DFT results

We ran PBEsol on Hf2CrCN2 [I4/mmm] (on the lattice of Hf2TiCN2) and found that its density of states within about 0.2 eV of the Fermi level is 0.318 states/eV per atom, its spin polarisation near the Fermi level is 18.27 %, its largest spin moment on one atom is 2.224 μB, its Drude plasma energy (mean over directions) is 5.307 eV, its Drude plasma energy (in the basal plane) is 6.099 eV and its Drude plasma energy (along c) is 3.177 eV.
We ran SCAN on CSi₇ [P3m1, No. 156] (P = 1.5 GPa) and found that its density of states within about 0.2 eV of the Fermi level is 0.082 states/eV per atom.
We ran PBEsol+SOC on Pb₄GeSn₃ [P2, No. 3] (ε = +2% along [001], all other strain components zero) and found that its density of states within about 0.2 eV of the Fermi level is 0.150 states/eV per atom.
When WReTe4 [P-6m2] is calculated with rev-vdW-DF2, the density of states within about 0.2 eV of the Fermi level is 0.586 states/eV per atom.
We ran WC on AlCu [P4/mmm] and found that its density of states within about 0.2 eV of the Fermi level is 0.321 states/eV per atom.
We ran WC on full-Heusler Rh₂NiSn and found that its density of states within about 0.2 eV of the Fermi level is 1.262 states/eV per atom, its mean Fermi velocity is 1.858 10⁵ m/s, its spin polarisation near the Fermi level is -69.03 % and its largest spin moment on one atom is 0.589 μB.
When AuGaSeTe [R3m] is calculated with AM05, the density of states within about 0.2 eV of the Fermi level is 0.178 states/eV per atom and the mean Fermi velocity is 3.443 10⁵ m/s.
When NbAsI [Cm, No. 8] (-1.5% [100] uniaxial strain) is calculated with PBE, the density of states within about 0.2 eV of the Fermi level is 0.554 states/eV per atom, the energy relative to the unstrained cell is 1.132 meV/atom and the uniaxial stress, positive in tension is -0.906 GPa.
When Zr3VC4 [Pm-3m] is calculated with PW91, the density of states within about 0.2 eV of the Fermi level is 0.351 states/eV per atom.
When WMo [Cmmm, No. 65] is calculated with PBEsol, the density of states within about 0.2 eV of the Fermi level is 0.543 states/eV per atom and the mean Fermi velocity is 7.722 10⁵ m/s.
We ran r2SCAN on PtInSn [F-43m, No. 216] and found that its density of states within about 0.2 eV of the Fermi level is 0.304 states/eV per atom and its mean Fermi velocity is 11.04 10⁵ m/s.
When CoNi2Si6 [I4/mmm] is calculated with PBE, the density of states within about 0.2 eV of the Fermi level is 0.150 states/eV per atom.